Computed values

Calculations on cubic LiZrRhGe in F-43m with PET-OMAD-S (machine-learned potential) yield a cell volume per atom of 15 Å3/atom.
Calculations on tetragonal ordered HfGe<sub>0.5</sub>Si<sub>0.5</sub>O<sub>4</sub> in I-4 (+1% (001) biaxial strain) with DFT-r2SCAN yield an avg. in-plane stress (+ = tension) of 4.998 GPa.